When the band of the Si-O stretch of OH bonded to Si (mixed with the bend of OH bonded to Si; motion of the slab's own bonds; 4 modes per cell) at the reacting site before the step O-H* + RuCp2 → O-Ru(C5H5)* + CpH on hydroxylated α-cristobalite SiO₂(101) (single silanols, 4.9 OH/nm²) (in-plane cell area of 1.6 nm²) is calculated with PBEsol, the mean length of the stretching bonds is 1.641 Å.

When the band of the Si-H stretch of SiH bonded to three Si (one mode per cell) at the reacting site after the step SiH2Cl2(g) → SiHCl2* + H* (at two bonded surface atoms (bare Ge and bare Ge)) on otherwise hydrogen-covered silicon (110) face (in-plane cell area of 1.3 nm²) is calculated with PBEsol (remark: the product may have lower forms), the mean length of the stretching bonds is 1.506 Å.